Simulation summary

At the r2SCAN level, scheelite-type LuVO4 in I41/a (-3.6% biaxial strain in the (110) plane, other dimensions held) shows an electron effective mass m* of 2.46 m_0. At the rVV10 level, C12H10Cl2HgN2O4 in P-1 shows an electron effective mass m* of 4.82 m_0.